Calculated properties

According to DFT-r2SCAN, CoRu₃As₈ (space group P2/m) has a cell volume per atom of 16.6 Å³ per atom.

According to r2SCAN+U, Mg₂FeInMo₂O₈ (space group Imm2) has a total magnetic moment per atom of 0.00 Bohr magnetons per atom.

According to r2SCANh, Cs₃AuO (space group P6₃/mmc) has a theoretical band gap of 2.38 eV.

At the r2SCAN+U level, Ru₂VO₅ (space group I4₁/amd) shows a cell volume per atom of 12.3 Å³ per atom.

According to r2SCAN+rVV10, the (101) surface of CoO(OH) (space group Pnma) (no spin) has a surface energy of 1.22 J/m².

At the r2SCAN+rVV10 level, NiS (space group P4/nmm) shows a calculated density of 4.66 g/cm3, an atomisation energy per atom of 4.33 eV/atom and a DOS at the Fermi level of 0.999 per eV per atom. In experiments on NiS (phase not stated), the density is 5.5 g/cm³ (298 K, hexagonal) and the cohesive energy is 797 kJ/mol (heats of formation).

According to PBEsol+DMFT at 600 K with a fixed double counting, paramagnetic, Ti₃VMn₂C (space group P4/mmm) has a DMFT gap in the paramagnetic phase of 0.0 eV, a DMFT mass enhancement of 1.33, a Sommerfeld coefficient γ per formula unit from DMFT of 25.6 mJ/(mol K²), a largest DMFT instantaneous local moment m_inst along the spin quantisation axis of 2.03 Bohr magnetons and a maximum persistent local moment μ_loc (one Cartesian component, paramagnetic DMFT) of 0.42 Bohr magnetons.

According to DFT-r2SCAN, the (0001) surface of Ba4CeIr2O12 (space group R-3m) has a surface energy of 0.50 J/m².

At the r2SCAN+rVV10 level, La₂WO₅(O₂) (space group P3) shows a cell volume per atom of 13.5 Å³ per atom.

According to derived from diffusion Monte Carlo on cohesion (with LDA's fixed nodes) and from the RPA on formation and cohesion (on r2SCAN's orbitals), rhombohedral Al₄C₃ has a RPA underestimation of the cohesive energy of 0.34 eV/atom.

According to DFT-r2SCAN, YMo₂N₅ (space group C2/c) has a cell volume per atom of 10.8 Å³ per atom.

According to DFT-r2SCAN, CsBaSi₂NH₆F₂₂ (space group P1) has a cell volume per atom of 13.8 Å³ per atom.

At the DFT-r2SCAN level, dhcp La shows a calculated density of 6.19 g/cm3, an atomisation energy per atom of 3.93 eV/atom and a DOS at the Fermi level of 1.625 per eV per atom. Experiment gives La (P63/mmc) a density of 6.17 g/cm³ (hexagonal close-packed, 293 K) and a cohesive energy of 4.49 eV per atom (0 K).

At the DFT-r2SCAN level, Ca3TeSe2 (space group C2/m) shows a formation energy per atom of -2.17 eV/atom.

At the r2SCAN+rVV10 level, WRh₃As₅ (space group C2/m) shows a formation energy per atom of -0.34 eV/atom.

According to DFT-r2SCAN, Cr₂Ge (space group P31m) has a maximum local moment m_max of 3.19 Bohr magnetons, a saturation magnetization of 0.00 T and a Fermi-level spin polarization magnitude of 0.00 %.